| Compound | Symmetry | System | Method | Result |
|---|---|---|---|---|
| BiSbSeTe2 | R3m | uniaxially strained by +2.4% along [0001] | LDA | strain energy Es 1.737 meV atom⁻¹; applied uniaxial stress (σ > 0 for tension) 0.718 GPa |
| O9TeW2 | P4/mmm | ε_biax = +2% in the (001) plane, all other strains zero | PET-OMAD-S (machine-learned potential) | strain energy Es 18.51 meV atom⁻¹; avg. in-plane stress (+ = tension) 9.924 GPa |
| AlGaIn2Se6 | R3 | uniaxially strained by +3% along [0001] | PBE | strain energy Es 5.282 meV atom⁻¹; applied uniaxial stress (σ > 0 for tension) 2.382 GPa |
| 1T-Se2Sn | P-3m1 | uniaxially strained by +1.5% along [11-20] | LDA | strain energy Es 1.504 meV atom⁻¹; applied uniaxial stress (σ > 0 for tension) 1.292 GPa |
| SbScSe2Te | R3m | uniaxially strained by +2.25% along [1-100] | MACE-MPA-0+D3(BJ) (machine-learned potential) | strain energy Es 2.045 meV atom⁻¹; applied uniaxial stress (σ > 0 for tension) 1.124 GPa |
| RuFe6 | C2/m | +1.5% uniaxial strain along [010] | PET-OMat-S (machine-learned potential) | strain energy Es 1.670 meV atom⁻¹; applied uniaxial stress (σ > 0 for tension) 2.998 GPa |
| B2NP | P3m1 | -0.5% uniaxial strain along [1-100] | MACE-MPA-0 (machine-learned potential) | strain energy Es 0.150 meV atom⁻¹; applied uniaxial stress (σ > 0 for tension) -1.079 GPa |
| Pd6ScTa | P4/mmm | uniaxially strained by +3% along [001] | CHGNet 0.3.0 (machine-learned potential) | strain energy Es 2.320 meV atom⁻¹; applied uniaxial stress (σ > 0 for tension) 1.627 GPa |
| TiNbMoSi6 | P2 | +1.5% biaxial strain in the (001) plane | MACE-MPA-0 (machine-learned potential) | strain energy Es 9.638 meV atom⁻¹; avg. in-plane stress (+ = tension) 7.076 GPa |
| GaInO7Zn4 | P63/mmc | (0001) in-plane biaxial strain of +2.4% | PBE | strain energy Es 9.616 meV atom⁻¹; avg. in-plane stress (+ = tension) 5.166 GPa |
| Sn2GeSi | Pmm2 | -2.25% uniaxial strain along [100] | revTPSS | strain energy Es 5.743 meV atom⁻¹; applied uniaxial stress (σ > 0 for tension) -1.853 GPa |
| CdSeTeZn | R3m | uniaxially strained by +1.5% along [1-100] | Stillinger-Weber (force field) | strain energy Es 1.306 meV atom⁻¹; applied uniaxial stress (σ > 0 for tension) 1.002 GPa |